1. (0001) surface of β-Si3N4 terminated by Cl (6.0 nm⁻²) and NH (6.0 nm⁻²), etch step (*N)2(*NH)SiCl + HF(g) + HF(g) → (*N)(*NH)SiClF + *NH + HF(g) (HF breaking the Si-N back bond (to *N), with a second HF as the proton's relay), 1.50 nm² surface cell: r2SCAN+rVV10 length of the new silicon–fluorine bond in the reaction product 1.59 angstrom, length of the new nitrogen–hydrogen bond in the reaction product 1.02 angstrom
2. Si(100)-(2×1), with one H on each dimer atom, etch step (*Si)2(*SiH)Si• + COF2(g) → (*Si)2(*SiH)SiF + COF(g) (the dangling bond taking F from COF2), 1.18 nm² cell: r2SCAN+rVV10 length of the new silicon–fluorine bond in the reaction product 1.62 angstrom
3. Si0.5Ge0.5(100) with mixed Si-OH/Ge-H dimer termination, on alternate sides of the row, etch step (*GeH)(*Si)2Si(OH) + HF(g) → (*GeH)(*Si)SiF(OH) + *SiH (HF breaking the Si-Si back bond), Si site with starting neighbours O 1.66 Å, Si 2.35 Å, Si 2.37 Å, Ge 2.47 Å, cell area 1.22 nm²: r2SCAN+rVV10 (remark: one random arrangement of the alloy) r(Si–F) for the newly formed bond, product 1.60 angstrom, r(Si–H) for the newly formed bond, product 1.49 angstrom
4. amorphous SiO2 terminated by -OSi(CH₃)₃ at 2.1 nm⁻² and -OH at 2.1 nm⁻², etch step (*O)3Si(OSi(CH3)3) + HF(g) + H2O(g) → (*O)3SiF + H2O(g) + Si(CH3)3(OH)(g) (HF replacing OSi(CH3)3, with H2O as the proton's relay), Si center with Si-O distances of 1.59, 1.61, 1.65 and 1.65 Å before reaction, 1.59 Å bond cleaved, 1.45 nm² simulation cell: r2SCAN+rVV10 (remark: one patch of a glass that a learned potential made; one site of one small amorphous model; the product has a lower form) length of the new silicon–fluorine bond in the reaction product 1.57 angstrom
5. 4H-SiC(0001):H (1 H per top Si), etch step (*C)2SiF2 + HF(g) → (*C)SiF3 + *CH (HF breaking the Si-C back bond; once the site has reacted with 1 HF), 0.98 nm² surface cell: r2SCAN+rVV10 (remark: on the hexagonally stacked one of this polytype's two terraces; other bonds change too) length of the new silicon–fluorine bond in the reaction product 1.58 angstrom, length of the new carbon–hydrogen bond in the reaction product 1.08 angstrom